DFT results

trigonal SrPtWO₆ in P312, #149 by HSE06 -> calculated bandgap 3.47 eV
tetragonal Cs₂TlVSe₄ in I4̄2m, #121, 1 GPa by evGW0@PBEsol -> calculated bandgap 3.33 eV